Task: estimate the r2SCAN result for NiAs-type TiSe (P63/mmc) (+1% biaxial strain in the (11-20) plane) (remark: doubtful).
Answer: mean Fermi velocity ⟨v$_{F}$⟩ 2.392 10⁵ m/s

Q: What does PBEsol give for Ti$_{2}$Pt$_{2}$TlSb (I$\bar{4}$2d) (remark: without LO-TO splitting)?
A: The maximum zone-center phonon frequency (no LO-TO splitting) is 256 cm-1.

Q: What does r²SCAN+D3(BJ)-ATM give for ZrPtZnIn (Imm2)?
A: The DOS near E$_{F}$ (about ±0.4 eV) is 0.344 states/eV per atom.

Task: estimate the rVV10 result for ordered Sn$_{0.75}$Ge$_{0.25}$S (Pm).
Answer: ΔE$_{f}$ -0.57 eV/atom